First-principles data

PBEsol+U gives the titanium indium aluminum oxide Ti4InAlO2 (P-6m2) (+1.6% biaxial strain parallel to (10-10), zero out-of-plane strain) a density of states within about 0.2 eV of the Fermi level of 0.685 states/eV per atom.
PBE predicts that cubic rhenium trioxide (Pm-3m) (remark: doubtful) has a density of states within about 0.2 eV of the Fermi level of 0.224 states/eV per atom.
r2SCAN gives delta′-NbN (P63/mmc) a density of states within about 0.2 eV of the Fermi level of 0.283 states/eV per atom.
PBEsol predicts that CsCl-type ZnAu has a density of states within about 0.2 eV of the Fermi level of 0.246 states/eV per atom and a mean Fermi velocity of 14.44 10⁵ m/s.